First-principles data

N at the Σ9 (111)/(-1-15)[1-10] asymmetric tilt grain boundary in fcc Cu, solute coverage 1.0 atoms/nm²; RPBE (remark: the same calculation in r2SCAN missed its lab check; a lower structure may exist); segregation energy from its most stable site in bulk Cu (negative if bound) (most stable site): -0.39 eV